Computed values

1. Ba7TiB6O18 (R-3): DFT (r2SCAN) formation enthalpy -3.05 eV per atom
2. Co-Rh-Ir compound Co14RhIr (P4/mmm): DFT (r2SCAN) magnitude of ms(Rh) with SOC 0.90 μ_B, magnitude of ms(Ir) with SOC 0.78 μ_B, total spin magnetic moment with spin-orbit coupling 28.15 μB per formula unit